Computed values

Calculations on La2Ni2In [P4/mbm, tetragonal] (+4.5% shear strain between [110] and [001]) with DFT-r2SCAN yield a density of states within about 0.2 eV of the Fermi energy of 0.665 states/eV per atom, an elastic strain energy of 5.272 meV/atom and a shearing stress (τ) of 1.659 GPa.
In experiments on unstrained RbBr (Fm-3m), the static permittivity is 4.88 (single crystal, 298 K). Calculations on RbBr [Pm-3m, cubic] (+1% biaxial strain in the (001) plane) with DFT (LDA) yield a low-frequency dielectric constant of 7.
Calculations on Ca2SnS4 [Ama2, orthorhombic] with PET-MAD-S 1.6 (machine-learned potential) yield a formation energy of -1.6 eV atom⁻¹.
With MACE-MPA-0 (machine-learned potential), we obtain for YAlO3 [R32, rhombohedral] (+2% biaxial strain in the (0001) plane, other dimensions held) an elastic strain energy of 12.49 meV/atom and an average in-plane stress (σxx + σyy)/2 (tensile > 0) of 8.175 GPa.
With PET-MAD-S 1.6 (machine-learned potential), we obtain for Hf4Co7Ge6 [Im-3m, cubic] (-1.5% biaxial strain in the (001) plane) an atomic volume of 14 Å3/atom.
Calculations on α-Sn [Fd-3m] with WC (remark: doubtful) yield a density of states within about 0.2 eV of the Fermi energy of 0.099 states/eV per atom.
Calculations on W2Zr2S5Se3 [P3m1] (on the lattice of W2Mo2S5Se3) with vdW-DF-cx yield a density of states within about 0.4 eV of the Fermi energy of 0.268 states/eV per atom.
With DFT-r2SCAN, we obtain for LiAg2FeF6 [P21/c, monoclinic] a max. atomic spin moment ms of 4.280 μ_B.